First-principles data

## C8H6Br4 in P-1
r²SCAN+rVV10 results
bulk modulus: 12 GPa

## yttrium manganese sulfide Y3Mn3S8 in R-3m
r2SCAN meta-GGA results
density of states at the Fermi level: 0.19 per eV per atom